Ba₂Ir₃O₁₀ (C2/m), neutral oxygen vacancy defect, O-rich / r2SCAN / formation energy: 1.81 eV
Ta₂₉AsN₅₀ (Cm), neutral nitrogen vacancy defect, N-rich / r2SCAN / formation energy: 1.27 eV
GeSi₇C₈ (R3m), neutral carbon vacancy defect, C-rich / r2SCAN / formation energy: 2.96 eV
NiRh4Ga3 (Pmmm), neutral Ga vacancy, Ga-rich / r2SCAN / formation energy: 1.90 eV
Y₂Zn₄ThO₄S₅ (P4̄m2), neutral oxygen vacancy defect, O-rich / r2SCAN / formation energy: 6.78 eV
Zr6Al4N3 (Cmcm), neutral Al vacancy, Al-rich / LDA / formation energy: 0.00 eV
K₂Sr₁₄Ge₃Te₉ (R3), neutral tellurium vacancy defect, Te-rich / r2SCAN+rVV10 / formation energy: 4.53 eV
CoGeTeO₆ (P4₂nm), neutral oxygen vacancy defect, O-rich / r2SCAN+U / formation energy: 2.63 eV
PbSm₂ZrO₇ (Imma), neutral oxygen vacancy defect, O-rich / r2SCAN / formation energy: 2.31 eV
stannite Ag2CdGeSe4 (I-42m), neutral Ge vacancy, Ge-rich / r2SCAN+rVV10 / formation energy: 3.29 eV
PrEu₂O₃ (P3̄m1), neutral oxygen vacancy defect, O-rich / r2SCAN / formation energy: 6.55 eV
Zn₂SnO₄ (P4₁22), neutral oxygen vacancy defect, O-rich / r2SCAN / formation energy: 4.21 eV
LiAlO₂ (Fd3̄m), neutral oxygen vacancy defect, O-rich / r2SCAN / formation energy: 7.36 eV
KAlGeO₄ (P2₁), neutral oxygen vacancy defect, O-rich / r2SCAN / formation energy: 3.62 eV
CaB₃N (P2₁/c), neutral nitrogen vacancy defect, N-rich / r2SCAN / formation energy: 4.13 eV
Pb₄PtIr₃O₁₄ (R3̄m), neutral lead vacancy defect, Pb-rich / r2SCAN / formation energy: 2.72 eV
BaSO4 (Pnma), neutral O vacancy, O-rich / r2SCAN / formation energy: 3.04 eV
LuHfN₂ (R3̄m), neutral nitrogen vacancy defect, N-rich / r2SCAN / formation energy: 4.52 eV
Ir₁₉Al₁₆Si₂₆ (C2), neutral iridium vacancy defect, Ir-rich / r2SCAN / formation energy: 0.33 eV
Al₉O₁₂(AsO₄) (P2₁), neutral oxygen vacancy defect, O-rich / r2SCAN / formation energy: 3.08 eV
TlBi₄In₆GaS₁₈ (Pm), neutral sulfur vacancy defect, S-rich / HSE06+D3 / formation energy: 0.54 eV
AgPbZn2(AsO4)3 (C2/c), neutral Zn vacancy, Zn-rich / r2SCAN / formation energy: 5.70 eV
HfTaC2 (Fd-3m), neutral C vacancy, C-rich / r2SCAN / formation energy: 1.16 eV
Rh₃Pt₃Sn₂Bi₄ (C2/m), neutral platinum vacancy defect, Pt-rich / r2SCAN+rVV10 / formation energy: 1.06 eV
LiZn₇Mo₈O₃₂ (C2), neutral oxygen vacancy defect, O-rich / r2SCAN / formation energy: -1.04 eV
Sr₄LaAsSe₄ (I4/mmm), neutral selenium vacancy defect, Se-rich / r2SCAN+rVV10 / formation energy: 4.73 eV
AcGaO₃ (R3̄c), neutral oxygen vacancy defect, O-rich / r2SCAN / formation energy: 5.67 eV
Mo₆CuZn₃N₂ (R32), neutral nitrogen vacancy defect, N-rich / r2SCAN / formation energy: 1.74 eV
NaCaLa₄Pt₆As₆ (C2), neutral lanthanum vacancy defect, La-rich / r2SCAN / formation energy: 4.80 eV
NiTi₉O₁₅ (P1̄), neutral oxygen vacancy defect, O-rich / r2SCAN / formation energy: 5.07 eV
Sc₇Ti₂₂TaW₃N₃₃ (Cm), neutral nitrogen vacancy defect, N-rich / r2SCAN / formation energy: 0.41 eV
V₄GaSiC₂ (P6̄m2), neutral carbon vacancy defect, C-rich / r2SCAN / formation energy: 2.37 eV